| Crystal | Functional | Remark | Result |
|---|---|---|---|
| elementary step Ta(NH3)I* → Ta(NH3)* + I* on the N-terminated (10-11) surface of ε-phase TaN | RPBE//rev-vdW-DF2 | - | transition-state energy relative to the adsorbed reactant 0.35 eV |
| reaction SiCl2I* → SiCl2* + I* on Ru/Si-terminated CsCl-type RuSi(110) | RPBE//rev-vdW-DF2 | the saddle has no imaginary mode on a rigid slab | transition-state energy relative to the adsorbed reactant 0.36 eV |
| carbon-depositing step CCCCC* → CCCC* + C* on mixed aluminum/scandium-terminated Al3Sc(111) | optB88-vdW//rev-vdW-DF2 | the same calculation in rev-vdW-DF2 missed its lab check | transition-state energy relative to the adsorbed reactant 1.37 eV |
| I atom transfer from adsorbed SiF3I to the Si-terminated Mo3Si(110) surface, leaving SiF3* | optB88-vdW//rev-vdW-DF2 | the same calculation in rev-vdW-DF2 missed its lab check | transition-state energy relative to the adsorbed reactant 0.18 eV; ETS relative to the gas-phase reactant -0.37 eV |
| the reaction NH3* → NH2* + H* on Ni/Si-terminated NiSi(010) (axes b < a < c) | rev-vdW-DF2 | this method missed its lab check | transition-state energy relative to the adsorbed reactant 0.62 eV; ETS relative to the gas-phase reactant -0.49 eV |
| reaction cyclo[C(CH3)(O)CHCHCHCH]* → (MeCp)* + O* on Ir(211) | rev-vdW-DF2 | this method missed its lab check | transition-state energy relative to the adsorbed reactant 1.09 eV |
| dissociation of adsorbed AlHBr2 into adsorbed AlBr2 and H on W(110) | RPBE//rev-vdW-DF2 | - | transition-state energy relative to the adsorbed reactant 0.22 eV; ETS relative to the gas-phase reactant -1.81 eV |
| dissociation of adsorbed CHCHO into adsorbed C2H2 and O on Cu(111) | r2SCAN+rVV10//rev-vdW-DF2 | the same calculation in rev-vdW-DF2 missed its lab check | transition-state energy relative to the adsorbed reactant 1.64 eV |